tetragonal Pt2NiAl3 in P-4m2, tetragonal by r2SCAN -> unit-cell edge length a 4.068 Å, c-axis lattice parameter 5.970 Å
orthorhombic W4Mo4Cr in Fmmm, orthorhombic by r2SCAN -> unit-cell edge length a 4.429 Å, unit cell dimension b 9.386 Å, c-axis lattice parameter 13.29 Å, density 14.07 g/cc, mean NN distance 2.691 Å, shortest nearest-neighbor distance 2.687 Å